Simulation summary

HfNiP in Pnma, after r2SCAN structural relaxation, unit cell with b < a < c
functional: PBEsol
mean Fermi velocity: 2.93 ×10⁵ m/s

YAgSi in P-62m, DFT-r2SCAN optimised crystal structure
functional: r2SCAN
mean Fermi velocity: 3.43 ×10⁵ m/s

Pd5In3 in Pbam, crystal structure from r2SCAN, cell edges c, a, b in order of increasing length
functional: LAK
mean Fermi velocity: 5.98 ×10⁵ m/s

MoSi2-type Zr2Pd in I4/mmm, DFT-r2SCAN optimised crystal structure
functional: r2SCAN
mean Fermi velocity: 5.44 ×10⁵ m/s